Calculated properties

| formula | space group | system | functional | remark | energy of formation [eV] |
|---|---|---|---|---|---|
| monoclinic HfTi3Ni3Si5 | No. 6 | neutral Si antisite on the Ti site (next to 3 Ni, 7 Si and 2 Ti), 24-atom supercell, referenced to the pure elements | PET-OMat-S (machine-learned potential) | doubtful: a label or description may not fit the structure that was computed | 0.4 |
| tetragonal ordered In0.5Ga0.375Al0.125Se | No. 111 | neutral Se vacancy defect (next to 1 Al and 1 Ga), 32-atom supercell, referenced to the pure elements | PET-MAD-S 1.6 (machine-learned potential) | - | 2.4 |
| trigonal CsRbHgF6 | No. 156 | neutral F self-interstitial, 27-atom supercell, referenced to the pure elements | DFT (PBEsol) | doubtful: the cells may differ in a second way, such as a distortion that only some of them made, so their differences needn't come from the stated change | 0.2 |
| rhombohedral Sr3MgY3S8 | No. 166 | neutral Y vacancy defect, 30-atom supercell, referenced to the pure elements | PET-MAD-S 1.6 (machine-learned potential) | - | 5.8 |
| tetragonal Rh2Pt | No. 139 | neutral Pt antisite on the Rh site, 27-atom simulation cell, Pt-rich chemical potentials | DFT (PBEsol) | - | 0.0 |
| tetragonal ordered TiNiCuIn0.5Al0.5 | No. 115 | neutral Cu antisite on the Ti site (14-fold site), 32-atom supercell, referenced to the pure elements | DFT (PBEsol) | - | 1.4 |
| triclinic Sr3AuSn3 | No. 2 | neutral Sn vacancy defect (next to 1 Au and 1 Sn), 28-atom supercell, referenced to the pure elements | DFT (PBEsol) | - | 1.9 |
| tetragonal Ge4SiC | No. 119 | neutral Si self-interstitial, 30-atom supercell, referenced to the pure elements | AM05 | doubtful: it includes the strain energy of another functional's geometry | -0.1 |